First-principles data

Task: estimate the HISS result for half-Heusler TiIrSb (at 2 GPa) (remark: without LO-TO splitting).
Answer: top zone-centre optical mode 248 cm-1